{"compound": "MgAs4", "space_group": "P21/c, #14", "method": "r2SCAN meta-GGA", "total magnetic moment per atom [μ_B/atom]": 0.00}
{"compound": "AuVO3", "space_group": "Fmmm", "method": "r2SCAN meta-GGA", "total magnetic moment per atom [μ_B/atom]": 0.00}
{"compound": "ReWCaCsO8", "space_group": "P2/c, #13", "method": "r2SCAN meta-GGA", "total magnetic moment per atom [μ_B/atom]": 0.00}
{"compound": "Al3CuSb2Te2", "space_group": "P-4m2, #115", "method": "r2SCAN meta-GGA", "total magnetic moment per atom [μ_B/atom]": 0.00}
{"compound": "Ca2Bi2Te5", "space_group": "P-3m1", "method": "r2SCAN+rVV10", "total magnetic moment per atom [μ_B/atom]": 0.00}
{"compound": "Y4Ba3O9", "space_group": "P6322, #182", "method": "r2SCAN meta-GGA", "total magnetic moment per atom [μ_B/atom]": 0.00}
{"compound": "Pd3NiO8", "space_group": "P-3m1, #164", "method": "r2SCAN meta-GGA", "total magnetic moment per atom [μ_B/atom]": 0.00}
{"compound": "Ru2Mg4LiH13", "space_group": "P63/mmc, #194", "method": "r2SCAN+rVV10", "total magnetic moment per atom [μ_B/atom]": 0.00}